Calculated properties

With r2SCAN shifted to the HSE06 gap, we obtain for potassium rhodium oxide (KRhO2) (space group R-3m) a refractive index at 589 nm (across c) of 2.52 and a refractive index at 589 nm (along c) of 2.11.
With r2SCAN shifted to the HSE06 gap, we obtain for Cd3O2F2 (space group P21/c) a refractive index at 589 nm (at 44° from c) of 1.90, a refractive index at 589 nm (along b) of 1.93 and a refractive index at 589 nm (at 15° from a) of 1.95.
Calculations on mercury tin bromide (Hg2SnBr2) (space group R-3m) with r2SCAN+rVV10 shifted to the HSE06 gap yield a refractive index at 589 nm (across c) of 3.22 and a refractive index at 589 nm (along c) of 3.41.
With r2SCAN+rVV10 shifted to the HSE06 gap, we obtain for ZnInAlTeSe3 (space group P1) a refractive index at 589 nm (at 52° from a) of 2.82, a refractive index at 589 nm (at 53° from b) of 2.85 and a refractive index at 589 nm (at 44° from a) of 3.01.
Calculations on thallium calcium uranium chloride (TlCaUCl6) (space group P-31c) with r2SCAN+U shifted to the HSE06 gap yield a refractive index at 589 nm (across c) of 1.80 and a refractive index at 589 nm (along c) of 1.77.
Calculations on TiBr2F (space group Immm) with r2SCAN+U+rVV10 shifted to the HSE06 gap yield a refractive index at 589 nm (along a) of 2.19, a refractive index at 589 nm (along b) of 1.81 and a refractive index at 589 nm (along c) of 2.09.
With r2SCAN shifted to the HSE06 gap, we obtain for magnesium indium gallium fluoride (MgInGaF6) (space group P312) a refractive index at 589 nm (across c) of 1.61 and a refractive index at 589 nm (along c) of 1.59.
With r2SCAN+rVV10 shifted to the HSE06 gap, we obtain for NiN2S2 (space group C2/m) a refractive index at 589 nm (along a) of 3.53, a refractive index at 589 nm (along b) of 3.53 and a refractive index at 589 nm (perpendicular to the ab plane) of 2.89.
With r2SCAN shifted to the HSE06 gap, we obtain for Na6OTe2 (space group P-3m1) a refractive index at 589 nm (across c) of 2.27 and a refractive index at 589 nm (along c) of 2.29.
With r2SCAN+rVV10 shifted to the HSE06 gap, we obtain for C10H14Cu2N4O8 (space group P-1) a refractive index at 589 nm (at 25° from a) of 1.55, a refractive index at 589 nm (at 35° from b) of 1.83 and a refractive index at 589 nm (at 46° from c) of 1.85.
Calculations on Cs3AcSb2O8 (space group P-3m1) with r2SCAN shifted to the HSE06 gap yield a refractive index at 589 nm (across c) of 1.76 and a refractive index at 589 nm (along c) of 1.80.
With r2SCAN+rVV10 shifted to the HSE06 gap, we obtain for C13H21BrMgO (space group P-1) a refractive index at 589 nm (at 27° from a) of 1.58, a refractive index at 589 nm (at 51° from b) of 1.74 and a refractive index at 589 nm (at 43° from c) of 1.77.
With r2SCAN shifted to the HSE06 gap, we obtain for LiInP2O7 (space group P21) a refractive index at 589 nm (at 40° from c) of 1.60, a refractive index at 589 nm (at 20° from a) of 1.61 and a refractive index at 589 nm (along b) of 1.62.
Calculations on C10H8Cl2N8Zn (space group Cc) with r2SCAN+rVV10 shifted to the HSE06 gap yield a refractive index at 589 nm (along b) of 1.69, a refractive index at 589 nm (at 26° from a) of 1.83 and a refractive index at 589 nm (at 32° from c) of 1.95.
Calculations on LiI·2H2O (space group P-1) with r2SCAN+rVV10 shifted to the HSE06 gap yield a refractive index at 589 nm (at 39° from b) of 1.74, a refractive index at 589 nm (at 22° from a) of 1.77 and a refractive index at 589 nm (at 37° from c) of 1.79.
With r2SCAN+rVV10 shifted to the HSE06 gap, we obtain for Rb4SiSe4 (space group P42/nmc) a refractive index at 589 nm (across c) of 2.03 and a refractive index at 589 nm (along c) of 2.02.
Calculations on rubidium silver gold antimonide (Rb4AgAuSb2) (space group C2/m) with r2SCAN+rVV10 shifted to the HSE06 gap yield a refractive index at 589 nm (along b) of 2.78, a refractive index at 589 nm (at 28° from c) of 3.35 and a refractive index at 589 nm (at 29° from a) of 3.79.
With r2SCAN shifted to the HSE06 gap, we obtain for sodium lithium zinc hydride (Na3LiZn2H8) (space group P-3m1) a refractive index at 589 nm (across c) of 1.88 and a refractive index at 589 nm (along c) of 1.86.
With r2SCAN+rVV10 shifted to the HSE06 gap, we obtain for InGaS3 (space group Cmc21) a refractive index at 589 nm (along a) of 2.62, a refractive index at 589 nm (along b) of 2.55 and a refractive index at 589 nm (along c) of 2.65.
Calculations on Mg2Al2Se4S (space group P-3m1) with r2SCAN+rVV10 shifted to the HSE06 gap yield a refractive index at 589 nm (across c) of 2.41 and a refractive index at 589 nm (along c) of 2.50.
With r2SCAN+rVV10 shifted to the HSE06 gap, we obtain for Ag(HF2)2 (space group Fddd) a refractive index at 589 nm (along a) of 2.10, a refractive index at 589 nm (along b) of 1.45 and a refractive index at 589 nm (along c) of 1.65.
Calculations on Ca4AsTe2Br (space group P2/m) with r2SCAN+rVV10 shifted to the HSE06 gap yield a refractive index at 589 nm (at 36° from a) of 2.65, a refractive index at 589 nm (along b) of 2.67 and a refractive index at 589 nm (at 17° from c) of 2.75.
Calculations on K2AgCaBr5 (space group Cmc21) with r2SCAN+rVV10 shifted to the HSE06 gap yield a refractive index at 589 nm (along a) of 1.82, a refractive index at 589 nm (along b) of 1.81 and a refractive index at 589 nm (along c) of 1.82.
With r2SCAN shifted to the HSE06 gap+SOC, we obtain for potassium strontium bismuth chloride (KSrBiCl6) (space group P-31c) a refractive index at 589 nm (across c) of 1.87 and a refractive index at 589 nm (along c) of 1.84.
Calculations on P2Se (space group Pm) with r2SCAN+rVV10 shifted to the HSE06 gap yield a refractive index at 589 nm (at 34° from a) of 2.95, a refractive index at 589 nm (along b) of 3.46 and a refractive index at 589 nm (at 43° from c) of 3.52.
With r2SCAN+U shifted to the HSE06 gap, we obtain for lithium calcium uranium fluoride (LiCaUF8) (space group I-4) a refractive index at 589 nm (across c) of 1.56 and a refractive index at 589 nm (along c) of 1.61.
Calculations on C4H8N4O2 (space group P-1) with r2SCAN+rVV10 shifted to the HSE06 gap yield a refractive index at 589 nm (at 33° from a) of 1.48, a refractive index at 589 nm (at 31° from b) of 1.84 and a refractive index at 589 nm (at 31° from c) of 1.96.
With r2SCAN+rVV10 shifted to the HSE06 gap, we obtain for C4H10Cl2GaN (space group P21/c) a refractive index at 589 nm (at 49° from c) of 1.62, a refractive index at 589 nm (along b) of 1.65 and a refractive index at 589 nm (at 23° from a) of 1.66.
With r2SCAN+rVV10 shifted to the HSE06 gap, we obtain for C19H16BrOP (space group P21) a refractive index at 589 nm (at 39° from c) of 1.80, a refractive index at 589 nm (at 35° from a) of 1.89 and a refractive index at 589 nm (along b) of 1.92.
Calculations on potassium thallium nickel fluoride (KTlNiF6) (space group P-31c) with r2SCAN+U shifted to the HSE06 gap yield a refractive index at 589 nm (across c) of 1.54 and a refractive index at 589 nm (along c) of 1.48.
With r2SCAN shifted to the HSE06 gap, we obtain for silver magnesium uranium selenide (Ag3Mg2USe6) (space group C2/m) a refractive index at 589 nm (at 51° from b) of 3.38, a refractive index at 589 nm (at 40° from b) of 3.52 and a refractive index at 589 nm (at 33° from a) of 3.68.
Calculations on KTl2SeF (space group P21/m) with r2SCAN+rVV10 shifted to the HSE06 gap yield a refractive index at 589 nm (along c) of 2.72, a refractive index at 589 nm (along b) of 3.39 and a refractive index at 589 nm (along a) of 3.50.